Crystal  Symmetry  Method  Result
Ca₂Al₂SiO₇  P4̄2₁m  r2SCAN  mean Bader basin volume (Ca) 12.3 Å³; mean Bader basin volume (Al) 3.5 Å³; mean Bader basin volume (Si) 2.7 Å³; mean Bader basin volume (O) 16.3 Å³
La4CAs  C2/c  r2SCAN  mean Bader basin volume (La) 29.9 Å³; mean Bader basin volume (C) 19.0 Å³; mean Bader basin volume (As) 36.9 Å³
Ni8Ga  I4/mmm  r2SCAN  mean Bader basin volume (Ni) 10.7 Å³; mean Bader basin volume (Ga) 10.8 Å³
thallium rhodium oxide Tl₃RhO₃  P2₁/m  r²SCAN+rVV10  mean Bader basin volume (Tl) 26.1 Å³; mean Bader basin volume (Rh) 12.2 Å³; mean Bader basin volume (O) 11.2 Å³
Pd₂Zn₃Al₂ intermetallic  C2/m  r2SCAN  mean Bader basin volume (Pd) 21.2 Å³; mean Bader basin volume (Zn) 13.2 Å³; mean Bader basin volume (Al) 8.4 Å³
Li5IrO6  C2/m  r2SCAN  mean Bader basin volume (Li) 2.8 Å³; mean Bader basin volume (Ir) 9.9 Å³; mean Bader basin volume (O) 13.1 Å³
titanium cobalt antimonide Ti₁₀CoSb₅  I422  r2SCAN  mean Bader basin volume (Ti) 12.7 Å³; mean Bader basin volume (Co) 18.8 Å³; mean Bader basin volume (Sb) 28.0 Å³
cesium silver nickel chloride Cs₂AgNiCl₆  I4/mmm  r²SCAN+U+rVV10  mean Bader basin volume (Cs) 33.7 Å³; mean Bader basin volume (Ag) 16.8 Å³; mean Bader basin volume (Ni) 10.2 Å³; mean Bader basin volume (Cl) 26.9 Å³
barium magnesium arsenide Ba₂MgAs₂  P2₁/c  r²SCAN+rVV10  mean Bader basin volume (Ba) 30.2 Å³; mean Bader basin volume (Mg) 7.2 Å³; mean Bader basin volume (As) 45.5 Å³
Cu₂SiSe₃  Cmc2₁  r2SCAN  mean Bader basin volume (Cu) 15.0 Å³; mean Bader basin volume (Si) 9.9 Å³; mean Bader basin volume (Se) 28.1 Å³
CaAu5Ge2  Immm  r2SCAN  mean Bader basin volume (Ca) 14.8 Å³; mean Bader basin volume (Au) 22.4 Å³; mean Bader basin volume (Ge) 16.5 Å³
copper zirconium selenide CuZr₂Se₄  Fd3̄m  r2SCAN  mean Bader basin volume (Cu) 15.2 Å³; mean Bader basin volume (Zr) 14.0 Å³; mean Bader basin volume (Se) 29.7 Å³